DFT results

C5H13Cl3N2Cd (P21) / HSE06+D3 / mean distance from the Cd site to its 5 nearest neighbours 2.473 Å